r2SCAN+rVV10 shifted to the HSE06 gap run on orthorhombic CsAuThTe₃ (Cmcm) finished: refractive index at long wavelengths = 2.79, electronic permittivity = 7.78, refractive index at 589 nm = 3.30, birefringence at long wavelengths = 0.266, birefringence at 589 nm = 0.347, onset of direct absorption at 1 per μm = 2.10 eV
r2SCAN run on monoclinic Ca₃Ir₂Ge₄ (C2/m) finished: resistivity times mean free path along worst axis = 32.9 ×10⁻¹⁶ Ω m²